Simulation summary

We ran B2GP-PLYP-D3(BJ)//ωB97X-D3(BJ) on the gas-phase dissociative electron attachment e⁻ + 1-C4F8 → CF3CF2CFCF + F⁻ (parent molecule: octafluoro-1-butene) (remark: not checked against measurements) and found that its thermochemical threshold E_th(0 K) is 2.01 eV. When the gas-phase dissociative electron attachment e⁻ + SiEt2Cl → SiEtCl + C2H5⁻ is calculated with PBE0-D3(BJ)//ωB97X-D3(BJ) (remark: not checked against measurements), the thermochemical threshold E_th(0 K) is 2.73 eV.